Simulation summary

compound	space group	method	energy of formation [eV/atom]	experiment
lithium borohydride phase III	-	r2SCAN+D4	-0.36	LiBH4 (Pnma): formation enthalpy -190.8 kJ/mol, or -0.3296 eV/atom (298 K)
rhombohedral Li₄NbS₂Cl₃	R-3m, No. 166	r2SCAN+rVV10	-1.87	-
tetragonal bismuth oxybromide	P4/nmm, No. 129	r2SCANh	-1.22	formation enthalpy -297 kJ/mol
tetragonal Lu-Ag-In compound Lu₂Ag₂In	P4/mbm, No. 127	r2SCAN meta-GGA	-0.38	-
orthorhombic magnesium tin sulfide Mg₂SnS₄	Pnma, No. 62	HSEsol	-1.12	-
orthorhombic sodium lithium tantalum oxide NaLiTa₂O₆	Immm, No. 71	r2SCAN meta-GGA	-2.90	-
ilmenite-type sodium bismuthate	-	r2SCANh	-1.24	-
monoclinic Ca₂MnSbO₆	P2₁/m, No. 11	r2SCAN meta-GGA	-2.48	-
cubic Re-Be compound ReBe₂₂	Fd-3m, No. 227	r2SCAN meta-GGA	-0.07	-
tetragonal cesium copper hydride CsCuH₄	I4/mcm, No. 140	r2SCAN meta-GGA	0.03	-
cubic barium iridium phosphide BaIrP	P2₁3, No. 198	r2SCAN meta-GGA	-1.09	-
C2HO2NS2	P21/c	rev-vdW-DF2	-0.49	-
orthorhombic magnesium tantalum nitride Mg₂TaN₃	Cmc2₁, No. 36	r2SCAN meta-GGA	-1.27	-
Pb2Mg5Se7	R-3m	r2SCAN+rVV10	-1.20	-
tetragonal barium rhodium oxide BaRh₄O₈	I4/m, No. 87	DFT (PBE)	-1.11	-
tetragonal Sc-Pt-Ga compound ScPt₄Ga	P4/mmm, No. 123	r2SCAN meta-GGA	-0.97	-